Within r²SCAN ΔSCF, an In atom (with a share of the trapped electrons; neighbours O at 2.12, 2.29 and 2.41 Å; nearest metal Ga at 3.07 Å; 4.04 Å from the defect) at interstitial H (charge -1; as a hydroxyl; nearest metals Ga at 2.4 Å, Zn at 2.5 Å, Ga at 3.1 Å, Ga at 3.6 Å and Zn at 3.6 Å) in low-density a-InGaZnO4 model with ρ = 5.24 g·cm⁻³ (remark: not checked against measurements; a learned potential made the glass; it may ionize in a larger cell; metals trap two of the electrons, and in HSE06 such forms are almost never as stable as charge +1; includes a lasting rearrangement of the glass; without the cell's charged background, about 0.2 eV higher per unit of positive charge) is found to have an In 3d chemical shift in binding energy, referenced to the average of all In sites in the defect-free film of -0.64 eV.